A neutral Se vacancy in Pb3S2Se in Immm (30-atom cell) was studied in PBEsol, where its mean outward relaxation of the nearest neighbours around the defect equals -0.084 Å and its maximum host-atom displacement equals 0.158 Å.
Within r2SCAN+rVV10, a neutral Ge vacancy in GeSiC2 in P-6m2 (36-atom cell) is found to have a mean outward relaxation of the nearest neighbours around the defect of -0.119 Å and a maximum host-atom displacement of 0.119 Å.
A neutral Sr vacancy in strontium orthoplumbate (Sr2PbO4) in Pbam, orthorhombic (periodic cell with 28 atoms) was studied in PBEsol, where its mean outward relaxation of the nearest neighbours around the defect equals 0.189 Å and its maximum host-atom displacement equals 0.343 Å.
Within PBE, a neutral Zr vacancy in ZrRuO4 in Cmmm (24-atom cell) is found to have a mean outward relaxation of the nearest neighbours around the defect of 0.203 Å and a maximum host-atom displacement of 0.273 Å.
A neutral Pt-on-Cu antisite (site 1 of 2) in RhPtCu6 in P-6m2, hexagonal (periodic cell with 24 atoms) was studied in PBEsol, where its mean outward relaxation of the nearest neighbours around the defect equals 0.030 Å and its maximum host-atom displacement equals 0.072 Å.
Within PBE+D3(BJ), a neutral Zr vacancy in HfZr2Se6 in P-3m1, trigonal (periodic cell with 36 atoms) is found to have a mean outward relaxation of the nearest neighbours around the defect of -0.069 Å and a maximum host-atom displacement of 0.098 Å.
Within PBEsol, a neutral In-on-Ga antisite in Ag2InGaO4 in P2/m, monoclinic (periodic cell with 32 atoms) is found to have a mean outward relaxation of the nearest neighbours around the defect of 0.140 Å and a maximum host-atom displacement of 0.159 Å.
A neutral Co-on-Ni antisite in CoNiAl2 in Pmma, orthorhombic (periodic cell with 32 atoms) was studied in PBEsol, where its mean outward relaxation of the nearest neighbours around the defect equals -0.008 Å and its maximum host-atom displacement equals 0.018 Å.
A neutral Bi vacancy (site 2 of 2) in BiSbTe3 in Pmc21 (40-atom cell) was studied in PBE+D3(BJ), where its mean outward relaxation of the nearest neighbours around the defect equals -0.259 Å and its maximum host-atom displacement equals 1.388 Å.
A neutral Sn-on-Se antisite in SnPt2Se6 in R-3, rhombohedral (periodic cell with 36 atoms) was studied in PBE+D3(BJ), where its mean outward relaxation of the nearest neighbours around the defect equals 0.023 Å and its maximum host-atom displacement equals 0.153 Å.
Within r²SCAN, a neutral Al vacancy in YSc2AlN4 in P2/m (32-atom cell) is found to have a mean outward relaxation of the nearest neighbours around the defect of 0.235 Å and a maximum host-atom displacement of 0.259 Å.
Within PBEsol, a neutral Al vacancy in GaAlO3 in R3c, rhombohedral (periodic cell with 40 atoms) is found to have a mean outward relaxation of the nearest neighbours around the defect of 0.163 Å and a maximum host-atom displacement of 0.258 Å.
A neutral S vacancy in Mo2SSeTe2 in P3m1, trigonal (periodic cell with 24 atoms) was studied in PBE+D3(BJ), where its mean outward relaxation of the nearest neighbours around the defect equals -0.001 Å and its maximum host-atom displacement equals 0.100 Å.
A neutral C vacancy in CSi3 in P3m1, trigonal (periodic cell with 36 atoms) was studied in PBEsol, where its mean outward relaxation of the nearest neighbours around the defect equals -0.235 Å and its maximum host-atom displacement equals 1.484 Å.
A neutral Ge vacancy (site 3 of 5) in Ge5Si9 in Cm (42-atom cell) was studied in PBE, where its mean outward relaxation of the nearest neighbours around the defect equals -0.351 Å and its maximum host-atom displacement equals 0.469 Å.
A neutral Cd vacancy (next to 3 Se and 1 Te) in ordered CdSe0.5Te0.5 in P3m1, trigonal (periodic cell with 36 atoms) was studied in PBEsol, where its mean outward relaxation of the nearest neighbours around the defect equals -0.165 Å and its maximum host-atom displacement equals 0.371 Å.
Within PBEsol, a neutral Al vacancy (next to 2 Co) in LaCoAl4 in Pmma (24-atom cell) is found to have a mean outward relaxation of the nearest neighbours around the defect of 0.068 Å and a maximum host-atom displacement of 0.114 Å.
A neutral Mo-on-Ga antisite in Mo6GaSb in Pm-3, cubic (periodic cell with 32 atoms) was studied in PBE, where its mean outward relaxation of the nearest neighbours around the defect equals 0.009 Å and its maximum host-atom displacement equals 0.025 Å.
A neutral Mo vacancy (12-fold site) in Mo3Al8 in C2/m, monoclinic (periodic cell with 33 atoms) was studied in r²SCAN, where its mean outward relaxation of the nearest neighbours around the defect equals -0.018 Å and its maximum host-atom displacement equals 0.143 Å.
Within PBEsol, a neutral Pt vacancy in MnP-type platinum silicide (periodic cell with 32 atoms) is found to have a mean outward relaxation of the nearest neighbours around the defect of -0.104 Å and a maximum host-atom displacement of 0.236 Å.
Within r²SCAN, a neutral C vacancy (site 2 of 3) in ordered Hf0.8Ti0.2C in R-3m, rhombohedral (periodic cell with 40 atoms) is found to have a mean outward relaxation of the nearest neighbours around the defect of 0.074 Å and a maximum host-atom displacement of 0.080 Å.
A neutral Te-on-Se antisite (next to 3 Ti) in HfTiSe2Te2 in P3m1, trigonal (periodic cell with 24 atoms) was studied in r2SCAN+D3(BJ), where its mean outward relaxation of the nearest neighbours around the defect equals 0.078 Å and its maximum host-atom displacement equals 0.079 Å.
A neutral Si vacancy in TiSiC2 in P3m1, trigonal (periodic cell with 36 atoms) was studied in PBE, where its mean outward relaxation of the nearest neighbours around the defect equals 0.289 Å and its maximum host-atom displacement equals 0.398 Å.
Within PBEsol, a neutral Mg-on-Li antisite (site 1 of 5) in Li4Mg2SiSn in Cmm2, orthorhombic (periodic cell with 32 atoms) is found to have a mean outward relaxation of the nearest neighbours around the defect of 0.092 Å and a maximum host-atom displacement of 0.213 Å.
Within PBEsol, a neutral Ga vacancy (next to 4 P) in Ga5P2As2Sb in Cm (30-atom cell) is found to have a mean outward relaxation of the nearest neighbours around the defect of -0.123 Å and a maximum host-atom displacement of 0.318 Å.
Within PBE, a neutral Gd vacancy in NaGdO2 in I41/amd (32-atom cell) is found to have a mean outward relaxation of the nearest neighbours around the defect of 0.243 Å and a maximum host-atom displacement of 0.362 Å.
A neutral Ta vacancy in TaNbC in P3m1, trigonal (periodic cell with 27 atoms) was studied in PBEsol, where its mean outward relaxation of the nearest neighbours around the defect equals 0.079 Å and its maximum host-atom displacement equals 0.079 Å.
Within PBE, a neutral Ga vacancy in 2H-silver gallium oxide in P63/mmc, hexagonal (periodic cell with 32 atoms) is found to have a mean outward relaxation of the nearest neighbours around the defect of 0.144 Å and a maximum host-atom displacement of 0.146 Å.
Within PBEsol, a neutral As vacancy in 2H-gallium arsenide (periodic cell with 36 atoms) is found to have a mean outward relaxation of the nearest neighbours around the defect of -0.197 Å and a maximum host-atom displacement of 0.381 Å.
A neutral Pd vacancy in PdNi2 in P-3m1, trigonal (periodic cell with 27 atoms) was studied in PBEsol, where its mean outward relaxation of the nearest neighbours around the defect equals -0.043 Å and its maximum host-atom displacement equals 0.061 Å.
A neutral Al vacancy (site 2 of 2) in aluminum selenide (Al2Se3) in Cc, monoclinic (periodic cell with 30 atoms) was studied in r²SCAN, where its mean outward relaxation of the nearest neighbours around the defect equals -0.214 Å and its maximum host-atom displacement equals 1.270 Å.
A neutral O vacancy (site 3 of 4) in SnGeSi2O8 in Imm2, orthorhombic (periodic cell with 36 atoms) was studied in PBEsol, where its mean outward relaxation of the nearest neighbours around the defect equals 0.071 Å and its maximum host-atom displacement equals 0.469 Å.